{"compound": "orthorhombic Ta6Mo2W3Co", "space_group": "No. 71", "method": "WC", "remark": "doubtful: it includes the strain energy of another functional's geometry", "Ta6Mo5Co–Ta6W5Co mixing energy (Immm endmembers as reference) [meV per atom]": 5.072}